First-principles data

formula  symmetry  theory  result
ScCuTe2  P-42_1m  r2SCAN+rVV10 shifted to the HSE06 gap  refractive index extrapolated to infinite wavelength 3.54; electronic part of the relative permittivity (εel) 12.6; 589 nm refractive index 4.21; optical anisotropy Δn in the long-wavelength limit 0.163; double refraction for 589 nm light 0.332; direct-transition absorption onset at α = 1 × 10⁴ cm⁻¹ 1.41 eV
U2AcCs3S9  P-3m1  r2SCAN+rVV10 shifted to the HSE06 gap  refractive index extrapolated to infinite wavelength 2.74; electronic part of the relative permittivity (εel) 7.53; 589 nm refractive index 2.32; optical anisotropy Δn in the long-wavelength limit 0.098; double refraction for 589 nm light 1.100; direct-transition absorption onset at α = 1 × 10⁴ cm⁻¹ 1.53 eV
LiPaNpO6  P-31c  DFT-r2SCAN  5f-projected electron count per Np site in the occupied bands 3.6; Np 5f-band center vs. VBM (occupied states) -1.65 eV; 2p-projected electron count per O site in the occupied bands 4.6; O 2p-band center vs. VBM (occupied states) -2.47 eV
La2GeNbN5  Cmc21  r2SCAN shifted to the HSE06 gap  refractive index na at 589 nm 3.27; nb(589 nm) 3.01; refractive index along the c axis at 589 nm 2.96